Crystal; Space group; experimental value; Theory; Result
orthorhombic YMoO₃; Pnma; -; HSE06, on the structure from r²SCAN; ε_inf 5.45
orthorhombic La₃AlO₆; Cmc2₁; -; r²SCANh; "ε_inf 3.69; frequency of the lowest-lying optic mode at the zone centre 67 1/cm; highest Γ-point phonon frequency including LO–TO splitting 768 1/cm"
monoclinic BaZnGaF₇; P2₁/c; -; r²SCAN0; "ε_inf 2.23; frequency of the lowest-lying optic mode at the zone centre 35 1/cm; highest Γ-point phonon frequency including LO–TO splitting 592 1/cm"
hexagonal digallium trisulfide; -; Ga2S3 (γ, F-43m): electronic permittivity 5.8 (298 K, infrared reflectivity); r²SCANh; "ε_inf 5.23; frequency of the lowest-lying optic mode at the zone centre 46 1/cm; highest Γ-point phonon frequency including LO–TO splitting 434 1/cm"
trigonal FeZrSbO₆; P312; -; HSE06, on the structure from r²SCAN; ε_inf 4.50
monoclinic monocalcium gallate; P2₁/c; -; r²SCANh; "ε_inf 3.12; frequency of the lowest-lying optic mode at the zone centre 56 1/cm; highest Γ-point phonon frequency including LO–TO splitting 802 1/cm"
ilmenite-type ZnTiO3; R-3; -; r²SCANh; "ε_inf 4.94; frequency of the lowest-lying optic mode at the zone centre 140 1/cm; highest Γ-point phonon frequency including LO–TO splitting 786 1/cm"
BaSb2O6; P-31m; -; PBE0; "ε_inf 3.10; frequency of the lowest-lying optic mode at the zone centre 90 1/cm; highest Γ-point phonon frequency including LO–TO splitting 695 1/cm"
orthorhombic LaDyIn₂O₆; Pmn2₁; -; r²SCAN; ε_inf 4.36
orthorhombic Bi₂TeO₆; Cmce; -; r²SCANh; "ε_inf 5.10; frequency of the lowest-lying optic mode at the zone centre -112 1/cm; highest Γ-point phonon frequency including LO–TO splitting 845 1/cm"
tetragonal Zn₂SeS; P-4m2; -; r²SCANh; "ε_inf 5.62; frequency of the lowest-lying optic mode at the zone centre 83 1/cm; highest Γ-point phonon frequency including LO–TO splitting 325 1/cm"
rhombohedral K₂Ta₄O₁₁; R-3c; -; r²SCANh; "ε_inf 4.61; frequency of the lowest-lying optic mode at the zone centre 64 1/cm; highest Γ-point phonon frequency including LO–TO splitting 915 1/cm"
MgMnO3; R-3; -; HSE06, on the structure from r²SCAN+U; ε_inf 4.97
scheelite-type zirconium orthogermanate; -; -; r²SCAN; "ε_inf 4.54; frequency of the lowest-lying optic mode at the zone centre 169 1/cm; highest Γ-point phonon frequency including LO–TO splitting 824 1/cm; average frequency of the IR-active modes 261 1/cm"
Sr2CoTeO6; P21/c; -; HSE06, on the structure from r²SCAN+U; ε_inf 3.78
kesterite CZSiS; I-4; -; r²SCANh; "ε_inf 6.22; frequency of the lowest-lying optic mode at the zone centre 79 1/cm; highest Γ-point phonon frequency including LO–TO splitting 532 1/cm"
Na2Zr(OH)6; R-3; -; r²SCAN; ε_inf 2.65
cubic antimony sesquioxide; -; -; r²SCANh; "ε_inf 3.91; frequency of the lowest-lying optic mode at the zone centre 65 1/cm; highest Γ-point phonon frequency including LO–TO splitting 813 1/cm"
rhombohedral InGeTe₃; R-3; -; r²SCAN; "ε_inf 10.72; frequency of the lowest-lying optic mode at the zone centre 39 1/cm; highest Γ-point phonon frequency including LO–TO splitting 280 1/cm; lowest polar phonon frequency 71 1/cm; static birefringence 1.886"
monoclinic Ag₄HgGe₂S₇; Cc; -; r²SCANh; "ε_inf 6.47; frequency of the lowest-lying optic mode at the zone centre 23 1/cm; highest Γ-point phonon frequency including LO–TO splitting 434 1/cm"
cubic zinc telluride; F-43m; electronic permittivity 7.4; r²SCAN; ε_inf 7.82
orthorhombic Cs₂Te₃; Cmc2₁; -; HSEsol; "ε_inf 6.57; frequency of the lowest-lying optic mode at the zone centre 31 1/cm; highest Γ-point phonon frequency including LO–TO splitting 176 1/cm"
LBGO stillwellite; P3₁; -; r²SCAN; "ε_inf 3.45; frequency of the lowest-lying optic mode at the zone centre 87 1/cm; highest Γ-point phonon frequency including LO–TO splitting 1104 1/cm"
monoclinic Ag₂Ga₂Te₃Se; C2; -; HSEsol; "ε_inf 8.58; frequency of the lowest-lying optic mode at the zone centre 34 1/cm; highest Γ-point phonon frequency including LO–TO splitting 250 1/cm"
pyrochlore Lu₂V₂O₇; Fd-3m; -; HSE06, on the structure from r²SCAN+U; ε_inf 5.55
anhydrite (anhydrous calcium sulfate); Cmcm; electronic permittivity 2.5 (anhydrite, polycrystal, at optical frequencies); r²SCAN; "ε_inf 2.59; frequency of the lowest-lying optic mode at the zone centre 60 1/cm; highest Γ-point phonon frequency including LO–TO splitting 1250 1/cm; average frequency of the IR-active modes 230 1/cm"
orthorhombic Bi₂MoO₆; Aea2; -; HSE; "ε_inf 5.20; frequency of the lowest-lying optic mode at the zone centre 23 1/cm; highest Γ-point phonon frequency including LO–TO splitting 983 1/cm"
Mg4Nb2O9; P-3c1; -; HSE; "ε_inf 3.63; frequency of the lowest-lying optic mode at the zone centre 89 1/cm; highest Γ-point phonon frequency including LO–TO splitting 825 1/cm"
Mg2SeS; Pna21; -; HSE; "ε_inf 3.98; frequency of the lowest-lying optic mode at the zone centre 67 1/cm; highest Γ-point phonon frequency including LO–TO splitting 401 1/cm"
orthorhombic Al₅Sb₃Te₃; Pmm2; -; r²SCANh; "ε_inf 8.04; frequency of the lowest-lying optic mode at the zone centre 37 1/cm; highest Γ-point phonon frequency including LO–TO splitting 368 1/cm"
orthorhombic TlGaO₂; Ima2; -; r²SCANh; "ε_inf 4.92; frequency of the lowest-lying optic mode at the zone centre 58 1/cm; highest Γ-point phonon frequency including LO–TO splitting 788 1/cm"
monoclinic lithium chromium diphosphate; C2; -; HSE06, on the structure from r²SCAN+U; ε_inf 3.06